Relaxed structures from a DFT study of the etch step *In + *OH + HBr(g) → *In-Br + H2O(g) (HBr turning OH into H2O, with its Br going to In) on amorphous InGaZnO4 with 6.9 OH per nm²

They can include metastable forms and reference structures, such as a clean host or a free molecule. Learned potentials proposed many of the starting structures, and made any amorphous part.

A slab (BrGa12H13In12O54Zn12), relaxed in r2SCAN+rVV10 with the first 49 atoms held:
104
Lattice="10.829 0 0 0.3179 10.7511 0 0 0 27.5" pbc="T T F"
H 6.159 1.301 6.038
H 9.985 6.903 6
O 6.706 1.677 6.732
H 1.831 8.44 6.737
O 10.09 6.826 6.95
O 8.868 9.608 7.05
H 6.772 5.285 7.134
O 2.513 8.651 7.381
H 3.297 10.146 7.561
Zn 3.717 7.121 7.902
Zn 6.086 3.032 8.03
O 6.423 4.947 7.963
O 2.601 5.678 8.016
In 7.698 0.346 8.124
Zn 0.766 6.134 8.088
Ga 9.493 8.29 8.071
O 3.888 10.652 8.162
O 5.386 7.717 8.442
O 4.489 2.702 9.114
O 0.259 7.92 9.051
O 1.716 3.176 9.243
Zn 1.709 9.127 9.236
Ga 4.83 9.322 9.173
O 7.258 2.042 9.269
In 2.622 1.39 9.402
H 9.552 5.044 9.396
O 10.501 5.272 9.447
O 6.345 10.305 9.376
O 8.415 7.617 9.45
In 3.377 4.463 9.578
In 6.727 6.307 9.645
O 9.246 10.389 9.787
O 0.994 0.127 9.881
O 3.435 8.629 10.243
In 5.629 1.426 10.6
O 8.09 4.944 10.619
O 4.987 5.459 10.582
Ga 10.218 0.599 10.681
O 9.913 2.411 10.734
Zn 8.079 2.971 10.749
In 10.23 7.105 10.838
In 7.68 9.351 10.783
In 0.573 3.853 10.89
O 3.678 0.929 11.12
O 2.184 5.177 11.183
Zn 4.381 7.154 11.381
O 6.287 7.765 11.385
O 6.467 2.804 11.964
Zn 2.419 8.977 11.968
O 0.567 8.503 11.89
O 6.582 0.082 11.963
O 1.536 2.363 12.183
O 10.408 5.536 12.214
Zn 5.69 4.592 12.27
Ga 8.683 4.979 12.436
O 8.777 8.326 12.401
O 9.994 0.348 12.524
Ga 2.897 1.218 12.856
O 3.277 7.335 12.897
Ga 7.149 7.558 13.133
Ga 10.258 9.342 13.071
O 8.913 3.283 13.158
O 7.178 5.717 13.2
In 2.277 5.451 13.27
O 3 10.145 13.32
In 10.751 2.167 13.506
In 6.495 1.257 13.589
O 4.25 4.648 13.616
O 4.41 1.693 13.891
Zn 4.074 8.607 14.15
O 5.954 8.565 14.12
O 0.977 4.08 14.535
O 1.591 1.333 14.608
Ga 4.751 3.308 14.728
O 1.241 6.633 14.784
O 10.76 9.633 14.83
O 7.386 0.056 15.043
O 6.58 2.948 14.987
Ga 8.37 3.337 14.952
Zn 1.838 10.229 15.026
O 8.263 7.842 15.176
H 1.787 7.292 15.26
O 9.676 2.105 15.435
O 9.092 4.925 15.435
Ga 7.009 9.188 15.509
Ga 10.973 5.383 15.715
O 2.858 8.694 15.71
Zn 9.156 0.352 15.828
In 1.626 2.701 16.133
Zn 10.166 8.396 16.161
O 3.709 3.319 16.275
Ga 8.353 6.364 16.325
H 3.277 8.805 16.57
H 3.867 4.052 16.88
O 10.14 6.681 16.878
O 6.169 8.983 17.104
O 0.976 4.425 17.163
O 6.888 6.044 17.287
O 9.559 9.873 17.288
H 6.46 6.887 17.496
H 6.002 9.809 17.567
Br 1.483 0.775 17.817
H 8.839 9.765 17.914
H 0.521 4.445 18.01
